First-principles data

compound; space group; system; theory; remark; result
Ta9MoNb2C6; P3m1; middle pair; HISS; doubtful: it includes the strain energy of another functional's geometry; interaction energy of the pair (negative for attraction) -0.154 eV
Zn5Te2SSe2; P1, no. 1; -; PET-MAD-S 1.6 (machine-learned potential); -; "transverse speed of sound in a polycrystal 2.298 km/s; elastic Debye temperature 263.8 K"
AsSeCl; P3m1, no. 156; -; mTASK; -; mean electron effective mass 0.37 m_e
Ba2ZnO3; C2/c; Cs substituting for Ba (site 1 of 2), 1 in 8; HSE06; -; "computed widest gap near the Fermi level 4.277 eV; computed gap between filled and empty levels 0.000 eV"
Mo3TiC2N2; P3m1, no. 156; neutral N vacancy defect (next to 6 Mo), 32-atom cell, from the pure elements; HSE06; doubtful: it includes the strain energy of another functional's geometry; formation energy 2.38 eV
Zn2CdRb2O4; C2/m, no. 12; (1 1 0) face, 9.8 Å film; MACE-MPA-0 (machine-learned potential); -; surface energy 0.40 J/m2
ilmenite-type LiNbO3; R-3; Rh substituting for Nb, 1 in 8; WC; -; "net spin moment of the cell 2 μB; largest spin moment on one atom 0.966 μB"
Ag2GeS2Se; Cmc21, no. 36; (1 1 0) face, 12.0 Å film; HSE06; -; "mean distance to the nearest neighbour 2.321 Å; distance between the film's outermost nuclei 10.98 Å; shortest distance between two atoms 2.130 Å"
Mg5STe4; I-4m2; (100) surface, 6.7 Å film; optB86b-vdW; doubtful: the cells may differ in a second way, such as a distortion that only some of them made, so their differences needn't come from the stated change; electron affinity 3.49 eV
Zn4Rh4MgLi3; Cm, no. 8; -; PET-MAD-S 1.6 (machine-learned potential); -; "transverse speed of sound in a polycrystal 2.316 km/s; elastic Debye temperature 325.4 K"
TiPt2Cu; P4/mmm; (110) surface, 4.6 Å film; PBEsol; -; density of states within about 0.2 eV of the Fermi level 0.412 states/eV per atom
Ru3Pd3Al4Ga2; C2/m; -; SG4; doubtful: it includes the strain energy of another functional's geometry; formation energy -0.74 eV/atom
Fe3Al2Si; P63/mmc; (10-10) surface, 8.3 Å film; PBEsol; -; "density of states within about 0.2 eV of the Fermi level 0.760 states/eV per atom; spin polarisation near the Fermi level -40.00 %; largest spin moment on one atom 2.016 μB"
In4P3As; Pm, no. 6; neutral In vacancy defect (site 8 of 8), 32-atom cell, from the pure elements; SevenNet-l3i5 (machine-learned potential); -; formation energy 2.47 eV
Pd8Fe; I4/mmm, no. 139; (1 0 0) face, 8.2 Å film; r2SCAN+rVV10; -; "density of states within about 0.2 eV of the Fermi level 0.903 states/eV per atom; spin polarisation near the Fermi level -50.72 %; largest spin moment on one atom 3.634 μB"
Sb2SSeTe; C2/m; sheet, 2 layers; rVV10; -; electron affinity 4.94 eV
Cu5Rh2; P-1, no. 2; Au-for-Cu substitution (next to 8 Cu and 4 Rh), 1 in 20; r2SCAN; -; "lattice constant a 4.488 Å; lattice constant b 6.169 Å; lattice constant c 6.788 Å; mean distance from the doped site to its 12 nearest neighbours 2.657 Å; change in volume per atom 1.865 %"
KRbC2; Pnma, no. 62; (0 1 0) face, 11.4 Å film; SCAN+rVV10; doubtful: it includes the strain energy of another functional's geometry; surface energy 0.33 J/m2
SnAg8; I4/mmm, no. 139; (0 0 1) face, 6.1 Å film; r2SCAN; -; "mean distance to the nearest neighbour 2.873 Å; distance between the film's outermost nuclei 4.100 Å; shortest distance between two atoms 2.847 Å"
Al3Ga3P4As2; Cm, no. 8; neutral Al vacancy defect (next to 4 P), 36-atom cell, from the pure elements; SevenNet-0 (machine-learned potential); -; formation energy 3.37 eV
Al4Ni3Ru; P4/mmm, no. 123; Pt-for-Ni substitution (next to 8 Al and 6 Ni), 1 in 12; PBEsol; -; substitution energy -0.61 eV
CoMnBaP2; I-4m2, no. 119; (1 0 0) face, 7.6 Å film; PET-OMat-S (machine-learned potential); -; surface energy 1.11 J/m2
NbTa2TiC4; P4/mmm, no. 123; (1 1 0) face, 6.6 Å film; r2SCAN; -; "mean distance to the nearest neighbour 2.136 Å; distance between the film's outermost nuclei 4.631 Å; shortest distance between two atoms 2.075 Å"
InCu3; I4/mmm, no. 139; (1 0 0) face, 3.8 Å film; HSE06; -; work function 4.13 eV
Ga3Pd2Y2; C2/m, no. 12; neutral Pd vacancy defect, 28-atom cell; vdW-DF-C09; -; density of states within about 0.4 eV of the Fermi level 0.599 states/eV per atom
In4PdPt2; R-3m, no. 166; -; PET-OMAD-S (machine-learned potential); -; volume 20.8 Å³/atom
pyrochlore Ca2Sb2O7; -; neutral antisite Ca on the Sb sublattice, 44-atom cell, from the pure elements; LDA; doubtful: it includes the strain energy of another functional's geometry; formation energy 0.82 eV
Ni5Pt2Fe2; C2/m, no. 12; -; r2SCAN; -; "density of states within about 0.2 eV of the Fermi level 0.795 states/eV per atom; spin polarisation near the Fermi level -62.07 %; largest spin moment on one atom 3.164 μB"
CoRuHfSc; P4mm, no. 99; (1 1 0) face, 6.7 Å film; HSE06; -; net magnetic moment 0.23 μB/atom
TiHfTe2; P-62m, no. 189; -; r2SCAN; -; volume 22.5 Å³/atom
Gd2Te3; Pnma, no. 62; (1 0 0) face, 17.9 Å film; HSE06; -; net magnetic moment 2.80 μB/atom
Ga2InTeSe2; P1, no. 1; neutral Te vacancy defect (next to 3 Ga), 36-atom cell; HISS; -; "computed widest gap near the Fermi level 1.254 eV; computed gap between filled and empty levels 1.254 eV"